| Compound | System | Functional | Remark | Result |
|---|---|---|---|---|
| 8-formula-unit perovskite BaZrO3 cell containing 1 Y in place of Zr and 1 H on interstitial sites | relaxed to zero stress, lowest-energy configuration sampled, SG P1 | HSE06 on r²SCAN+rVV10 geometries | not checked against measurements | calculated energy gap 4.73 eV |
| Tm-substituted m-phase ZrO2 (P21/c) with a Tm cation fraction of 6.25% and a compensating O-vacancy fraction of 1.56% | cell and ions relaxed to zero stress, single Zr30Tm2O63 SQS cell | DFT (r2SCAN) | not checked against measurements; 4f levels left out | calculated energy gap (counting any defect levels) 3.96 eV |